First-principles data

formula, symmetry, case, functional, remark, result, experiment
HfMoS4, Pm, "sheet, 2 layers", PBE+D3(BJ), -, D(E) averaged from about 0.2 eV below to about 0.2 eV above EF 0.513 states/eV per atom, -
(110) L10 iron platinum surface, -, 7.6 Å thick film, DFT (PBE), doubtful: it includes the strain energy of another functional's geometry, specific surface energy 2.14 J/m², -
GeSe2, Fdd2, -, SevenNet-l3i5 (machine-learned potential), -, formation energy from the elements -0.28 eV atom⁻¹, "GeSe2 (phase not stated): formation enthalpy = -93.2 kJ/mol (single crystal, 298.15 K, mean of two discrepant calorimetric methods, uncertainty 12 kJ/mol, fluorine combustion)"
BeZn4Se5, No. 119, -, DFT (PBE), -, elastic stiffness coefficient c13 47.46 GPa; elastic stiffness coefficient c33 89.17 GPa; elastic stiffness coefficient c44 39.80 GPa; isotropic Poisson ratio (VRH) 0.285; longitudinal sound speed in the polycrystalline material 4.522 km/s; polycrystalline transverse sound velocity 2.478 km/s, -
Si4Ge3C, No. 215, -, DFT (PBE), -, atomic volume 18.6 A^3/atom, -
(001) TiGeSi surface, No. 15, 10.9 Å thick film, r2SCAN meta-GGA, -, D(E) averaged from about 0.2 eV below to about 0.2 eV above EF 0.623 states/eV per atom, -
Hf3ZrC4, Pmmm, "neutral Hf vacancy (site 1 of 2), 32-atom cell", r2SCAN meta-GGA, -, mean radial displacement of the defect's first coordination shell (positive outward) 0.114 angstrom; max. displacement of host atoms 0.120 angstrom, -
Sn3SiGe5C9, P31m, "Bi substituting for Sn, 1 in 6", DFT (PBEsol), "doubtful: the moment doesn't fit the electron count, so bands are partly filled on this k-mesh", net spin magnetization integrated over the cell 0.624 μ_B; maximum local spin moment 0.090 μ_B, -
HfZr3S2Se4Te2, -, sheet, rev-vdW-DF2, doubtful, electron affinity χ 5.02 eV, -
AlGa5Se6, -, "neutral missing Ga atom (site 3 of 3) in a sheet, 36-atom supercell", HSE06@PBE, -, electron affinity χ 5.76 eV, -
Pt3Pd3Si2Ge, No. 174, -, DFT (PBEsol), -, D(E) averaged from about 0.4 eV below to about 0.4 eV above EF 0.195 states/eV per atom; alloy formation enthalpy from the P-62m parent compounds PtPdSi and PtPdGe -13.11 meV per atom, -
SnZnSSe, R3m, -, DFT-LDA, doubtful, average electron effective mass 0.13 mₑ, -
(010) Ga2AlN3 surface, No. 44, 9.5 Å thick film, DFT (PBE), -, electron affinity χ 3.90 eV, -
(001) titanium dioxide-II surface, -, 7.3 Å thick film, DFT (PBEsol), -, specific surface energy 1.33 J/m², "TiO2 (rutile, P42/mnm): mean surface energy = 2.2 J/m² (calorimetry)"
(001) indium surface, No. 139, 6.5 Å thick film, DFT (PBE), doubtful: it includes the strain energy of another functional's geometry, specific surface energy 0.32 J/m², In (I4/mmm): mean surface energy = 0.63 J/m² (generally measured just below melting point)
(100) R-niobium pentoxide surface, -, 19.3 Å thick film, DFT (PBEsol), -, ⟨dNN⟩ 1.864 angstrom; z_max − z_min of the slab's atomic positions 17.41 angstrom; shortest interatomic distance d_min 1.790 angstrom, -
(11-20) HgZnSSe surface, No. 160, 4.1 Å thick film, DFT (PBE), -, E_vac − E_VBM 5.73 eV, -
Ga3Al2AsSb4, Imm2, "(100) surface, 6.4 Å film", r2SCAN meta-GGA, -, E_vac − E_VBM 4.93 eV, -
antimony trisulfide, No. 62, "sheet, 2-layer-thick film", HSE06@PBE, "doubtful: the step to a band edge, which was taken from another method's bands, may not hold here", theoretical energy gap 1.80 eV, bulk Sb2S3 (Pnma): band gap = 1.7 eV (0 K)
InGaSeTe, No. 160, "sheet, 1 layer thick", PBE+D3(BJ), doubtful, electron affinity χ 4.65 eV, -
K2Pd3Te4, No. 70, -, MACE-MPA-0 (machine-learned potential), -, modulus of rigidity (Hill average) 4.33 GPa; Hill Young's modulus EH 12.06 GPa; maximum zone-centre phonon frequency ω_max of the modelled cell 181.2 1/cm; isotropic Poisson ratio (VRH) 0.393; longitudinal sound speed in the polycrystalline material 2.118 km/s; polycrystalline transverse sound velocity 0.889 km/s, -
TaMoN2, No. 164, -, DFT (PBE), -, D(E) averaged from about 0.4 eV below to about 0.4 eV above EF 0.423 states/eV per atom, -
InGaSb2, No. 156, "neutral Sb-on-In antisite, 36-atom supercell", PBE0, -, net spin magnetization integrated over the cell 2 μ_B; maximum local spin moment 0.086 μ_B, -
(010) InGa2As3 surface, No. 44, 6.2 Å thick film, r2SCAN meta-GGA, -, ⟨dNN⟩ 2.478 angstrom; z_max − z_min of the slab's atomic positions 4.754 angstrom; shortest interatomic distance d_min 2.447 angstrom, -
SnSi2Ge3, No. 119, -, PET-OMAD-S (machine-learned potential), -, bulk modulus B0 64 GPa, -
TaNbSe8, No. 89, -, DFT (PBEsol), -, formation energy from the elements -0.57 eV atom⁻¹, -
o-zirconium ruthenium phosphide, -, -, TPSS, -, D(E) averaged from about 0.4 eV below to about 0.4 eV above EF 0.545 states/eV per atom, -
Zn4TeSe3, No. 160, "neutral missing Se atom (site 2 of 3), pure-element reservoirs, 32-atom supercell", DFT (PBEsol), -, ΔEf 3.56 eV, -
(010) InGaS3 surface, No. 8, 5.8 Å thick film, PBE+D3, -, E_vac − E_VBM 6.22 eV, -
MgYAg, No. 157, "Ga dopant on an Ag site (9-fold site), sublattice concentration 1/9", DFT (PBEsol), -, D(E) averaged from about 0.4 eV below to about 0.4 eV above EF 0.815 states/eV per atom, -
(11-20) Cd2Hg2SeTe3 surface, No. 160, 4.6 Å thick film, PBE+D3(BJ), -, electron affinity χ 3.49 eV, -
TaNb2VO8, No. 21, -, DFT (PBEsol), -, atomic volume 12.0 A^3/atom, -